Simulation summary

At the PW91 level, NbP in F-43m (remark: doubtful: it includes the strain energy of another functional's geometry) shows a relative total energy (I41md phase taken as zero) of 909.1 meV per atom.